First-principles data

When Al(N(CH3)2)(Cp)* → Al(Cp)* + N(CH3)2* on Al/Sc-terminated Al3Sc(111) is calculated with r2SCAN+rVV10//rev-vdW-DF2 (remark: this method puts whole depositions too far uphill), the energy of reaction with all species adsorbed separately is 0.21 eV.
When the reaction [C4H7O2]* + HfCp(NMe2)3 → NMe2* + [C4H7O2]Hf(C5H5)(NMe2)2 (HfCp(NMe2)3 = (cyclopentadienyl)tris(dimethylamido)hafnium) at a full inhibitor layer of butanoic acid (bound by nPrCOOH + OH* → C4H7O2* + H2O; 3.4 per nm²), less one molecule per cell, on a-SiO2 (4.1 OH/nm²) (1.45 nm² periodic slab model) is calculated with r2SCAN+rVV10 (remark: not checked against measurements; one patch of a glass that a learned potential made; the separated products may be too high; the slab has a lower form), the reaction energy between isolated reactants and isolated products is -0.49 eV.
When the reaction OH* + aniline → NHPh* + H2O on Si(100)-(2×1), with one OH and one H on each dimer, and every OH on the same side of the row (1.18 nm² cell) is calculated with HSE06-D3(BJ)//r2SCAN+rVV10 (remark: not checked against measurements), the ΔE_rxn (separated reactants → adsorbed products) is -0.41 eV, the reaction energy between isolated reactants and isolated products is 0.17 eV and the energy required to desorb the gaseous product is 0.59 eV.
We ran r2SCAN+rVV10//rev-vdW-DF2 on the reaction Al(CH3CH(CH2)CH3)2(acac)* → Al(CH3CH(CH2)CH3)(acac)* + CH3CH(CH2)CH3* on Al-terminated θ-CuAl2(001) (acac: acetylacetonate) (remark: this method puts whole depositions too far uphill) and found that its energy of reaction with all species adsorbed separately is -0.40 eV.
When the reaction RuO4 → RuO3* + O* at a full inhibitor layer of trimethoxy(propyl)silane (bound by Si(nPr)(OMe)3 → SiC5H13O2* + CH3O*; 1.7 per nm²) on TiN(100) (clean surface) (1.78 nm² periodic slab model) is calculated with optB88-vdW//r2SCAN+rVV10 (remark: not checked against measurements; other bonds change too), the ΔE_rxn (separated reactants → adsorbed products) is -10.50 eV.
When the reaction C2H5* → H* + C2H4(g) (β-hydride elimination; the group's β H atom goes to a surface Ga atom that is two bonds from its site) at two bonded surface atoms (Ga-C2H5 and N-H) on otherwise clean GaN(10-10) surface (1.32 nm² simulation cell) is calculated with RPBE//r2SCAN+rVV10 (remark: not checked against measurements), the reaction energy to the separated products is 1.60 eV, the pre-desorption reaction energy (to adsorbed products) is 1.43 eV and the energy of desorption of the gaseous product is 0.17 eV.
We ran r2SCAN+rVV10//rev-vdW-DF2 on Si(CH3)(OH)* → CH3* + SiOH* on Ru(0001) (remark: not checked against measurements) and found that its energy of reaction with all species adsorbed separately is -0.35 eV.
We ran r2SCAN+rVV10 on the etch step (*Ge)(*Si)SiF2 + H(g) → (*Si)SiHF2 + *Ge• (H• breaking the Si-Ge back bond, from the Si side; once the site has reacted with 1 F2) on F-terminated Si0.5Ge0.5(100)-(2×1) surface with one F per dimer atom (initial bonded neighbors of one Si at the site: F 1.59 Å, F 1.59 Å, Si 2.34 Å, Ge 2.38 Å, 1.22 nm² slab cell) (remark: not checked against measurements; its electronic state is in doubt; one random arrangement of the alloy) and found that its reaction energy relative to the separated reactants is -1.43 eV.